monoclinic HfO2 in P21/c, C on O's site next to Sc on Hf's site, charge 0, spin 1/2, on the O site with 3 Hf at a mean 2.08 Å, about C1 symmetry, nucleus: Hf with 7 O at 2.03 to 2.23 Å, 3.13 Å from the atom with the most spin / HSE06 hybrid DFT (remark: the isotropic part lacks core polarization) / principal ¹⁷⁷Hf hyperfine value (smallest in size) 23.3 MHz / principal ¹⁷⁷Hf hyperfine value (middle in size) 23.4 MHz / principal ¹⁷⁷Hf hyperfine value (largest in size) 28.2 MHz